Computed values

Compound  Space group  System  Method  Minimum Ru–N interatomic distance in charge state -3 [angstrom]  off-centre displacement of the Ru atom at charge -3 [angstrom]  Minimum Ru–N interatomic distance in charge state -4 [angstrom]  off-centre displacement of the Ru atom at charge -4 [angstrom]
Si2CN4  Aea2  Ru on C's site  r2SCAN  1.87  1.78  1.91  1.79